Br₄ClSb (space group #2) | r²SCAN+D4 | computed minimum direct energy gap: 1.25 eV
LiNaRb₂Te₂ (space group #115) | hybrid DFT (HSE06) | computed minimum direct energy gap: 3.03 eV